DFT results

Crystal	Symmetry	Case	Theory	Result
SnGa2SiS6	No. 1	-	r²SCAN+rVV10	max. k_t² 15.7 %; maximum longitudinal piezoelectric coefficient d33 52.4 pC/N; e33,max 0.77 C/m²; maximum piezoelectric voltage constant g33 350.5 mV m/N; hydrostatic piezoelectric coefficient dh 17.1 pC/N; largest shear component of the piezoelectric tensor dij 79.3 pC/N
Ga2Pd2Sr	No. 139	-	r2SCAN	cell volume per atom 20.1 Å³/atom
Ta3Pb2KO10	No. 123	-	r2SCAN	electron band mass 0.46 m₀
Rb2S	No. 225	temperature: 300	Boltzmann equation in PET-MAD, on a structure that the potential relaxed and DFT didn't	relative coherence contribution to the lattice thermal conductivity at 300 K (BTE, machine-learned potential) 3 %; four-phonon scattering fraction for heat-carrying phonons at 300 K (BTE, MLIP) 18 %; MLIP-BTE mean free path Λ50 at 50% thermal conductivity accumulation at 300 K 31.6 nm
PaCO	No. 12	-	r2SCAN	magnetic moment 0.00 μ_B/atom
CdGeSiO5	No. 4	-	HSE06	calculated Eg^dir 4.46 eV; ρ 4.00 g/cm³; E_hull (compound itself excluded from the hull) 95 meV/atom
Tl4SnS3	P4/ncc	-	r2SCAN	high-frequency relative permittivity 12.06
BiSnAsTe	No. 164	-	vdW-DF3-opt2	enthalpy of formation -0.11 eV per atom